DFT results

Task: estimate the r²SCAN with semicore states result for an O atom (bonded to 2 In and 1 Ga at 1.93 to 2.18 Å) in amorphous In-Ga-Zn oxide (In:Ga:Zn = 3:2:1) (defect-free, quenched sample 3) (remark: such values missed their lab check; a learned potential made the glass).
Answer: ¹⁷O quadrupole coupling constant (C_Q) -3.53 MHz

Task: estimate the HSE06 on r²SCAN geometries result for an O atom (bonded to 1 In and 2 Ga; 3.18 Å from the defect) at an O vacancy with one H 2.4 Å away (charge -1; as H on metal; the missing O was bonded to 3 Ga; the metals nearest to the vacant site are Ga at 1.4 Å, Zn at 2.0 Å, Ga at 2.3 Å, Zn at 3.0 Å and Ga at 3.2 Å) in a-In–Ga–Zn–O with cation ratio In:Ga:Zn = 1:2:1 (remark: such values missed their lab check; a learned potential made the glass; metals trap two of the electrons, and in HSE06 such forms are almost never as stable as charge +1).
Answer: ¹⁷O quadrupole coupling constant (C_Q) 3.66 MHz

Task: estimate the LAK on r²SCAN geometries result for an O atom (bonded to 4 In at 2.12 to 2.25 Å) in non-crystalline In-Zn oxide of metal composition In:Zn = 5:1 (non-defective cell, melt-quench realization 6) (remark: such values missed their lab check; a learned potential made the glass; the sign means little, as η is near 1).
Answer: ¹⁷O quadrupole coupling constant (C_Q) -1.30 MHz

Task: estimate the LAK on r²SCAN geometries result for an O atom (neighbours Ga at 1.88 Å (which has 4 O), Ga at 1.98 Å (5 O), In at 2.20 Å (5 O), In at 2.61 Å (5 O); 2.25 Å from the defect) at an O vacancy (charge 0; the missing O was bonded to 3 In and 1 Ga; nearest metals In at 1.7 Å, In at 2.0 Å, In at 2.4 Å, Ga at 2.4 Å and Ga at 3.4 Å) in non-crystalline In-Ga oxide of metal composition In:Ga = 1:1 (remark: such values missed their lab check; a learned potential made the glass).
Answer: ¹⁷O quadrupole coupling constant (C_Q) 3.85 MHz and asymmetry parameter of the nuclear quadrupole interaction 0.56

Q: What does HSE06 on r²SCAN geometries give for an O atom (of a hydroxyl; neighbours Ga at 2.08 Å (which has 6 O), In at 2.11 Å (5 O), In at 2.46 Å (5 O); H at 0.969 Å; 0.97 Å from the defect) at interstitial H (charge -1; as a hydroxyl; nearest metals In at 2.4 Å, Ga at 2.5 Å, Ga at 2.7 Å, In at 2.8 Å and In at 2.8 Å) in amorphous In-Ga-Zn oxide (In:Ga:Zn = 1:4:1) (remark: such values missed their lab check; a learned potential made the glass; metals trap two of the electrons, and in HSE06 such forms are almost never as stable as charge +1; includes a lasting rearrangement of the glass)?
A: The ¹⁷O quadrupole coupling constant (C_Q) is -6.72 MHz and the asymmetry parameter of the nuclear quadrupole interaction is 0.67.

Task: estimate the r2SCAN result for an O atom (bonded to 2 In and 2 Ga; 2.78 Å from the defect) at an O vacancy holding one H (charge +1; as H on metal; the missing O was bonded to 1 In and 2 Ga; nearest metals Ga at 1.9 Å, Ga at 2.2 Å, In at 2.8 Å, In at 3.4 Å and In at 3.5 Å) in a-In–Ga–Zn–O with cation ratio In:Ga:Zn = 3:1:1 (remark: such values missed their lab check; a learned potential made the glass).
Answer: ¹⁷O quadrupole coupling constant (C_Q) 2.74 MHz and asymmetry parameter of the nuclear quadrupole interaction 0.44

Q: What does r2SCAN give for an O atom (bonded to 1 In, 1 Ga and 2 Zn; 3.44 Å from the defect) at an O vacancy (charge 0; the missing O was bonded to 3 In and 1 Ga; nearest metals In at 1.9 Å, In at 2.1 Å, In at 2.3 Å, Ga at 2.9 Å and Zn at 3.3 Å) in a-In–Ga–Zn–O with cation ratio In:Ga:Zn = 3:1:2 (remark: such values missed their lab check; a learned potential made the glass)?
A: The ¹⁷O quadrupole coupling constant (C_Q) is -3.44 MHz and the asymmetry parameter of the nuclear quadrupole interaction is 0.81.

Task: estimate the r2SCAN result for an O atom (bonded to 4 Zn; 2.85 Å from the defect) at an O vacancy holding one H (charge +1; as H on metal; the missing O was bonded to 5 Zn; nearest metals Zn at 2.1 Å, Zn at 2.1 Å, Zn at 2.4 Å, Zn at 2.4 Å and Zn at 2.8 Å) in non-crystalline Ga-Zn oxide of metal composition Ga:Zn = 1:5 (remark: such values missed their lab check; a learned potential made the glass; the sign means little, as η is near 1).
Answer: ¹⁷O quadrupole coupling constant (C_Q) -2.81 MHz and asymmetry parameter of the nuclear quadrupole interaction 0.96

Q: What does HSE06 on r²SCAN geometries give for an O atom (bonded to 1 In, 1 Ga and 1 Zn; 2.59 Å from the defect) at an O vacancy holding one H (charge -1; as H on metal; the missing O was bonded to 1 Ga and 2 Zn; nearest metals Zn at 1.2 Å, Zn at 1.8 Å, Ga at 1.9 Å, Zn at 3.3 Å and Ga at 3.8 Å) in amorphous InGaZnO4 of low density (5.53 g/cm³) (remark: such values missed their lab check; a learned potential made the glass; it may ionize in a larger cell; metals trap two of the electrons, and in HSE06 such forms are almost never as stable as charge +1)?
A: The ¹⁷O quadrupole coupling constant (C_Q) is 5.00 MHz.

Q: What does r²SCAN with semicore states give for an O atom (bonded to 3 In and 1 Zn at 2.07 to 2.19 Å) in non-crystalline In-Zn oxide of metal composition In:Zn = 2:1 (non-defective cell, melt-quench realization 6) (remark: such values missed their lab check; a learned potential made the glass)?
A: The ¹⁷O quadrupole coupling constant (C_Q) is 2.08 MHz.

Task: estimate the HSE06 on r²SCAN geometries result for an O atom (bonded to 2 In and 1 Zn; to 3 In and 1 Zn without the defect; 3.03 Å from the defect) at an O vacancy with one H 2.2 Å away (charge -1; as H on metal; the missing O was bonded to 2 In and 1 Zn; the metals nearest to the vacant site are In at 1.6 Å, In at 1.8 Å, Zn at 2.3 Å, In at 3.2 Å and In at 3.3 Å) in amorphous In-Zn oxide (In:Zn = 1:1) (remark: such values missed their lab check; a learned potential made the glass; the structure isn't a minimum in HSE06; it may ionize in a larger cell; metals trap two of the electrons, and in HSE06 such forms are almost never as stable as charge +1).
Answer: ¹⁷O quadrupole coupling constant (C_Q) 3.48 MHz

Task: estimate the r2SCAN result for an O atom (bonded to 2 In and 2 Ga; 3.83 Å from the defect) at an O vacancy holding one H (charge -1; as H on metal; the missing O was bonded to 1 In and 2 Ga; nearest metals In at 1.7 Å, Ga at 1.9 Å, Ga at 2.4 Å, In at 3.2 Å and Ga at 3.4 Å) in non-crystalline In-Ga oxide of metal composition In:Ga = 2:1 (remark: such values missed their lab check; a learned potential made the glass; it may ionize in a larger cell; metals trap two of the electrons, and in HSE06 such forms are almost never as stable as charge +1).
Answer: ¹⁷O quadrupole coupling constant (C_Q) 0.95 MHz and asymmetry parameter of the nuclear quadrupole interaction 0.68

Q: What does r2SCAN give for an O atom (bonded to 2 Ga and 2 Zn; 3.51 Å from the defect) at an O vacancy with one H 3.0 Å away (charge -1; as H on metal; the missing O was bonded to 2 Ga and 2 Zn; the metals nearest to the vacant site are Ga at 1.1 Å, Ga at 1.7 Å, Zn at 2.5 Å, Ga at 3.2 Å and Zn at 3.4 Å) in amorphous Ga-Zn oxide (Ga:Zn = 2:1) (remark: such values missed their lab check; a learned potential made the glass; metals trap two of the electrons; includes a lasting rearrangement of the glass; the sign means little, as η is near 1)?
A: The ¹⁷O quadrupole coupling constant (C_Q) is -2.37 MHz and the asymmetry parameter of the nuclear quadrupole interaction is 0.96.

Task: estimate the LAK on r²SCAN geometries result for an O atom (bonded to 3 Ga; 2.43 Å from the defect) at interstitial H (charge +1; as a hydroxyl; nearest metals Ga at 2.4 Å, Ga at 2.4 Å, Ga at 2.5 Å, Ga at 2.5 Å and Ga at 2.6 Å) in amorphous Ga2O3 (remark: such values missed their lab check; a learned potential made the glass).
Answer: ¹⁷O quadrupole coupling constant (C_Q) 5.60 MHz

Q: What does LAK on r²SCAN geometries give for an O atom (bonded to 1 Ga and 2 Zn; to 2 Ga and 2 Zn without the defect; 1.96 Å from the defect) at an O vacancy (charge +2; the missing O was bonded to 4 Zn; nearest metals Zn at 1.8 Å, Zn at 2.1 Å, Zn at 2.4 Å, Zn at 2.5 Å and Ga at 3.0 Å) in non-crystalline Ga-Zn oxide of metal composition Ga:Zn = 1:1 (remark: such values missed their lab check; a learned potential made the glass)?
A: The ¹⁷O quadrupole coupling constant (C_Q) is 4.26 MHz.

Q: What does r²SCAN with semicore states give for an O atom (bonded to 2 Ga and 1 Zn at 1.82 to 1.92 Å) in non-crystalline Ga-Zn oxide of metal composition Ga:Zn = 5:1 (non-defective cell, melt-quench realization 4) (remark: such values missed their lab check; a learned potential made the glass)?
A: The ¹⁷O quadrupole coupling constant (C_Q) is 4.03 MHz.